Calculated properties

Crystal; System; Theory; Remark; Core-level I 3d5/2 binding energy (from the Fermi level, calibrated to one measured line) [eV]
Ir(111)-(2×2) with 0.25 ML of O in fcc sites; I atom (bonded to Si) of intact adsorbed SiH2I2, 0.98 nm⁻² coverage; PBEsol ΔSCF on r2SCAN+rVV10 geometries; "its lab check passed, but had no case like this; at best metastable, as a reacted form is lower; a charge-transfer final state, so the main line may lie higher"; 618.50